{"compound": "rhombohedral RbScS2", "space_group": "No. 166", "system": "(11-20) facet, 5.7 Å thick film", "method": "WC", "surface energy per unit area [J m⁻²]": 0.70}
{"compound": "monoclinic MnPt2Cu6", "space_group": "No. 12", "system": "(100) facet, 10.5 Å thick film", "method": "r2SCAN", "remark": "not the ground state", "surface energy per unit area [J m⁻²]": 1.87}
{"compound": "monoclinic KTaO3", "space_group": "No. 15", "system": "(001) facet, 10.5 Å thick film", "method": "r2SCAN", "surface energy per unit area [J m⁻²]": 0.66}
{"compound": "Pd3AuSn2Sb6", "space_group": "R-3", "system": "(0001) surface, 3.8 Å film", "method": "PET-OMAD-S (machine-learned potential)", "surface energy per unit area [J m⁻²]": 0.49}
{"compound": "hexagonal TiIr3", "space_group": "No. 194", "system": "(10-11) facet, 9.6 Å thick film", "method": "PBEsol", "surface energy per unit area [J m⁻²]": 3.20}
{"compound": "Ti2WRh", "space_group": "P4/mmm", "system": "(110) surface, 6.6 Å film", "method": "HSE03", "remark": "doubtful: it includes the strain energy of another functional's geometry", "surface energy per unit area [J m⁻²]": 2.76}
{"compound": "tetragonal CaAg4P2", "space_group": "No. 136", "system": "(001) facet, 8.2 Å thick film", "method": "PET-OMat-S (machine-learned potential)", "surface energy per unit area [J m⁻²]": 0.63}
{"compound": "tetragonal Sr4IrAu", "space_group": "No. 123", "system": "(101) facet, 16.9 Å thick film", "method": "LDA", "remark": "doubtful: it includes the strain energy of another functional's geometry", "surface energy per unit area [J m⁻²]": 0.76}
{"compound": "orthorhombic NbPt2", "space_group": "No. 71", "system": "(110) facet, 11.4 Å thick film", "method": "HISS", "remark": "doubtful: it includes the strain energy of another functional's geometry", "surface energy per unit area [J m⁻²]": 2.23}
{"compound": "MgRuIrGe", "space_group": "F-43m", "system": "(110) surface, 4.3 Å film", "method": "r2SCAN", "surface energy per unit area [J m⁻²]": 1.72}
{"compound": "tetragonal Ti4MoIr3", "space_group": "No. 139", "system": "(100) facet, 8.8 Å thick film", "method": "LDA", "remark": "doubtful: it includes the strain energy of another functional's geometry", "surface energy per unit area [J m⁻²]": 2.86}
{"compound": "tetragonal NaAg2Cl3", "space_group": "No. 139", "system": "(100) facet, 7.8 Å thick film", "method": "r2SCAN+rVV10", "surface energy per unit area [J m⁻²]": 0.49}
{"compound": "alpha-WB", "system": "(100) facet, 6.2 Å thick film", "method": "r2SCAN", "surface energy per unit area [J m⁻²]": 3.77}
{"compound": "NiAs-type IrSn", "space_group": "P63/mmc", "system": "(100) surface, 10.0 Å film", "method": "PBEsol", "surface energy per unit area [J m⁻²]": 1.66}
{"compound": "trigonal PbAl2ZrO6", "space_group": "No. 164", "system": "(11-20) facet, 3.4 Å thick film", "method": "r2SCAN", "surface energy per unit area [J m⁻²]": 0.43}
{"compound": "hexagonal NaGeP", "space_group": "No. 186", "system": "(11-20) facet, 10.9 Å thick film", "method": "r2SCAN", "surface energy per unit area [J m⁻²]": 0.77}
{"compound": "trigonal RuCu2Al6", "space_group": "No. 164", "system": "(10-11) facet, 9.9 Å thick film", "method": "optB88-vdW", "remark": "doubtful: it includes the strain energy of another functional's geometry", "surface energy per unit area [J m⁻²]": 1.53}
{"compound": "tetragonal Fe2NiGa", "space_group": "No. 139", "system": "(100) facet, 3.5 Å thick film", "method": "LDA", "remark": "doubtful: it includes the strain energy of another functional's geometry", "surface energy per unit area [J m⁻²]": 2.72}
{"compound": "cubic TiFeIrGa", "space_group": "No. 216", "system": "(110) facet, 8.4 Å thick film", "method": "PBEsol", "surface energy per unit area [J m⁻²]": 2.46}
{"compound": "Fe3Ga2", "space_group": "R-3m", "system": "(11-20) surface, 6.1 Å film", "method": "PET-OMat-S (machine-learned potential)", "surface energy per unit area [J m⁻²]": 1.57}
{"compound": "tetragonal Y2Au2Bi", "space_group": "No. 127", "system": "(100) facet, 7.9 Å thick film", "method": "MS-PBEl", "remark": "doubtful: it includes the strain energy of another functional's geometry", "surface energy per unit area [J m⁻²]": 1.10}
{"compound": "Mg3Y3AuCu2", "space_group": "P-62m", "system": "(10-10) surface, 6.4 Å film", "method": "HSE12", "remark": "doubtful: it includes the strain energy of another functional's geometry", "surface energy per unit area [J m⁻²]": 1.24}
{"compound": "monoclinic YIr3", "space_group": "No. 12", "system": "(100) facet, 12.9 Å thick film", "method": "optPBE-vdW", "remark": "doubtful: it includes the strain energy of another functional's geometry", "surface energy per unit area [J m⁻²]": 2.03}
{"compound": "rhombohedral HfTeH2", "space_group": "No. 160", "system": "(11-20) facet, 5.3 Å thick film", "method": "r2SCAN", "surface energy per unit area [J m⁻²]": 0.61}
{"compound": "rhombohedral Ba8Sr6Ir", "space_group": "No. 148", "system": "(11-20) facet, 11.4 Å thick film", "method": "PET-OMAD-S (machine-learned potential)", "surface energy per unit area [J m⁻²]": 0.25}
{"compound": "tetragonal MgAg2SiTe4", "space_group": "No. 121", "system": "(100) facet, 15.7 Å thick film", "method": "SCAN", "remark": "doubtful: it includes the strain energy of another functional's geometry", "surface energy per unit area [J m⁻²]": 0.47}
{"compound": "monoclinic Cd3SeTe2", "space_group": "No. 9", "system": "(010) facet, 6.7 Å thick film", "method": "HSE06", "surface energy per unit area [J m⁻²]": 0.28}
{"compound": "monoclinic Bi4SeTe5", "space_group": "No. 12", "system": "(010) facet, 4.3 Å thick film", "method": "PBEsol", "surface energy per unit area [J m⁻²]": 0.28}
{"compound": "VMoP2", "space_group": "P-3m1", "system": "(10-10) surface, 8.1 Å film", "method": "vdW-DF3-opt1", "remark": "doubtful: it includes the strain energy of another functional's geometry", "surface energy per unit area [J m⁻²]": 2.01}
{"compound": "tetragonal NbN", "space_group": "No. 109", "system": "(110) facet, 7.1 Å thick film", "method": "WC", "remark": "doubtful: it includes the strain energy of another functional's geometry", "surface energy per unit area [J m⁻²]": 3.09}
{"compound": "Ge2STe", "space_group": "P21/m", "system": "(110) surface, 6.6 Å film", "method": "PET-OMAD-S (machine-learned potential)", "surface energy per unit area [J m⁻²]": 0.27}
{"compound": "cubic KSbF6", "space_group": "No. 225", "system": "(001) facet, 9.0 Å thick film", "method": "r2SCAN", "remark": "doubtful: it includes the strain energy of another functional's geometry", "surface energy per unit area [J m⁻²]": 0.09}